DFT results

1. Zr$_{2}$Pt$_{2}$Se$_{7}$Te (P3m1), Sc$_{\mathrm{Zr}}$ defect (site 1 of 2), 1 out of 6: r²SCAN+D3(BJ) N(E) within ~0.4 eV of E$_{F}$ 0.144 states/eV per atom
2. Cu2GeSSe2 (Cmc21), (100) surface, 5.8 Å film: HSEsol+SOC valence band maximum below the vacuum level 5.89 eV
3. IrAgCu$_{6}$ (P4/mmm), Cd$_{\mathrm{Ag}}$ defect, 1 out of 4: hybrid DFT (HSE06) substitution energy E$_{sub}$ -0.29 eV
4. α-tantalum hemicarbide, Cl$_{\mathrm{C}}$ defect, 25% Cl-doped: DFT-PBEsol N(E) within ~0.4 eV of E$_{F}$ 0.450 states/eV per atom
5. Nb$_{2}$MoTe$_{6}$ (C2/m), 2D slab, 2-layer slab: r²SCAN+D3(BJ) E$_{vac}$ − E$_{F}$ 4.87 eV
6. chalcopyrite copper aluminum ditelluride, Cr$_{\mathrm{Al}}$ defect, 1 out of 8: DFT (r2SCAN) unit cell dimension a 6.053 angstrom, c 11.97 angstrom, avg. dopant–NN distance (4 neighbors) 2.664 angstrom, relative change in volume per atom 0.087 %
7. TiTaNi2Al2Si2 (Pmm2): WC N(E) within ~0.4 eV of E$_{F}$ 0.699 states/eV per atom
8. Y$_{5}$Te (110) (P4/mmm), 10.7 Å thin film: DFT (LDA) N(E) within ~0.2 eV of E$_{F}$ 1.396 states/eV per atom